Simulation summary

compound, space group, case, functional, remark, surface energy [J/m²]
Ir2Ni5Ga intermetallic, "Fmmm, no. 69", "(110) surface, 6.3 Å slab", HSE12s, doubtful: it includes the strain energy of another functional's geometry, -0.55